Calculated properties

With DFT (LDA), we obtain for V₃Ti₂Si₄(010) surface in P2₁/c, monoclinic (9.6 Å film) a density of states within about 0.2 eV of the Fermi level of 0.737 states/eV per atom.

With DFT-PBEsol, we obtain for a V_C⁰ center (next to 2 Si and 2 W) in Ti₂WSiC₄ in Pm, monoclinic (32-atom cell) a density of states within about 0.4 eV of the Fermi level of 0.380 states/eV per atom.